First-principles data

* Co3Pt2Ni3 in Pm: DFT-PBE (remark: doubtful: it includes the strain energy of another functional's geometry) formation energy 0.0 eV/atom